Calculated properties

| Formula | Space group | System | Functional | Remark | Result |
|---|---|---|---|---|---|
| β-HfNI | - | free-standing 2D crystal, layer number N = 1 | r²SCAN | - | EA 4.0 eV |
| ordered AlAs₀.₅P₀.₅ | P4̄m2, #115 | neutral aluminum on the arsenic site (Al(As)), 32-atom cell, μ_i = μ_i(pure element) | MACE-MPA-0 (machine-learned potential) | - | E_form 2.7 eV |
| cubic antiperovskite Ba₃NBi | - | - | DFT-LDA | - | cell volume per atom 32 Å^3/atom |
| TiCu | P6̄m2, #187 | (112̄0) face, slab thickness = 6.6 Å | GGA-PBEsol | - | surface formation energy 1.8 J/m2 |
| PdNi | R3̄m, #166 | (101̄0) face, slab thickness = 4.6 Å | vdW-DF2 | - | work function 5.1 eV |
| CoPdSi₂ | P2₁, #4 | - | PET-OMat-S (machine-learned potential) | - | E_form -0.4 eV per atom |
| Sb₂S₃ | C2/m, #12 | - | GLLB-SC | - | average electron effective mass 0.51 m0 |
| TiCrC₂ | R3̄m, #166 | (112̄0) face, slab thickness = 4.4 Å | GGA-PBE | doubtful | DOS within ~0.2 eV of E_F 0.575 states/eV per atom |